| Crystal | Space group | System | Theory | Result |
|---|---|---|---|---|
| hexagonal Ba2CuMg2P3 | P6_3/mmc | - | r2SCAN+rVV10 | theoretical density 4.12 g/cm3; energy relative to the most stable decomposition products 8 meV per atom; cohesion energy 3.89 eV per atom |
| triclinic GaC2H6TeI | P1 | point defect Zn_{Ga} | the study of a defect (r2SCAN+rVV10, along one configuration coordinate) | acceptor-related photoluminescence bandwidth (room temperature) 0.22 eV |
| trigonal yttrium oxyselenide | P-3m1 | - | hybrid DFT (HSE06) | calculated bandgap energy 3.2 eV |
| Mg15ZnO16 | Im-3m | - | GW (G₀W₀@r2SCAN) | calculated bandgap energy 7.6 eV |